Task: estimate the DFT-r2SCAN result for SnHg2ZnTe4 (space group P3m1) (remark: doubtful: the gap is so narrow that the bands may be inverted).
Answer: mh* (harmonic average over directions) 0.229 mₑ

Q: What does DFT-r2SCAN give for RbKAuAs (space group P21/m) (remark: doubtful)?
A: The mh* (harmonic average over directions) is 1.790 mₑ.

Task: estimate the DFT-r2SCAN result for Pb4HgS2Se3 (space group R3m) (remark: doubtful).
Answer: mh* (harmonic average over directions) 0.281 mₑ

Q: What does DFT-r2SCAN give for NaMg2GaO4 (space group I-42m) (remark: doubtful)?
A: The mh* (harmonic average over directions) is 6.952 mₑ.

Task: estimate the DFT-PBEsol result for Cs2LiSb (space group F-43m).
Answer: mh* (harmonic average over directions) 0.698 mₑ

Q: What does mTASK give for Ag2Al2SeS3 (space group C2) (remark: doubtful)?
A: The mh* (harmonic average over directions) is 1.377 mₑ.

Task: estimate the DFT (LDA) result for CsZnAgSe2 (space group Cmme).
Answer: mh* (harmonic average over directions) 0.695 mₑ, polycrystalline shear modulus in the Voigt-Reuss-Hill approximation 10.70 GPa, Young's modulus (Voigt–Reuss–Hill average) 28.30 GPa, largest normal-mode wavenumber at the simulation cell's Brillouin-zone center 253.4 cm^-1, Poisson's ratio (Hill) 0.322 and longitudinal sound velocity vl (polycrystalline) 2.674 km/s

Q: What does SCAN+rVV10 give for Mg2SnGeAs2P2 (space group C2)?
A: The mh* (harmonic average over directions) is 0.276 mₑ and the enthalpy of mixing ΔH_mix from the I-4 end members Mg2SnGeP4 and Mg2SnGeAs4 is 3.798 meV atom⁻¹.

Q: What does r2SCAN+D3(BJ)-ATM give for Be2CdZnS4 (space group P3m1)?
A: The mh* (harmonic average over directions) is 0.650 mₑ.

Q: What does BLYP give for CsAgCaTe2 (space group I-4m2)?
A: The mh* (harmonic average over directions) is 0.954 mₑ.

Task: estimate the DFT-r2SCAN result for InAlS2 (space group C2/c) (remark: doubtful).
Answer: mh* (harmonic average over directions) 0.312 mₑ

Task: estimate the DFT-r2SCAN result for Sr4P2HBr (space group R-3m) (remark: doubtful).
Answer: mh* (harmonic average over directions) 1.050 mₑ